Simulation summary

[DFT-r2SCAN] Mo24Si7P (Im-3): mass per unit volume = 9.03 g/cc, decomposition energy (negative if stable) = 20 meV per atom, energy of cohesion = 5.66 eV atom⁻¹, Fermi-level density of states = 0.45 per eV per atom
[DFT-r2SCAN] Al6Th5 (Cmmm) (remark: the magnetic order is undecided): magnetic moment = 0.00 μB/atom
[DFT-r2SCAN] Ag16Cu8IrO32P7 (P1): volume = 12.8 A^3/atom
[r²SCANh] AsBaFZn (P4/nmm): ΔE_f = -2.16 eV atom⁻¹
[derived from a search for surface states (r²SCAN)] Cd5S4Te (I-4m2) (remark: may differ on a face or cut of like energy): semilocal E_g(surface)/E_g(bulk) = 82 %
[r²SCAN+rVV10] IST (Immm): volume = 28.8 A^3/atom
[r²SCAN+rVV10] Bi3Yb4 (I-43d) (remark: the magnetic order is undecided): maximum on-site magnetic moment = 0.22 Bohr magnetons, net magnetization = 0.05 T, magnitude of the spin polarisation of the Fermi-level density of states = 94 %, energy of the lowest non-ferromagnetic order relative to the ferromagnetic state = 0.0 meV per magnetic atom
[DFT-r2SCAN] SiY2(021) surface (Cmcm): r2SCAN molecular adsorption energy of CH4 = -0.25 eV